Q: What does r2SCAN on HSE06 geometries give for C on O's site next to Zr on Hf's site in monoclinic HfO2 (P21/c) (charge +1, spin 1/2, on the O site with 3 Hf at a mean 2.08 Å, about C1 symmetry, nucleus: Hf with 6 O at 2.07 to 2.25 Å and 1 C at 2.21 Å, 2.21 Å from the atom with the most spin) (remark: the isotropic part lacks core polarization)?
A: The isotropic component of the ¹⁷⁷Hf hyperfine tensor is -18.9 MHz and the axial part (A∥ − A_iso)/2 of the ¹⁷⁷Hf hyperfine tensor is 1.50 MHz.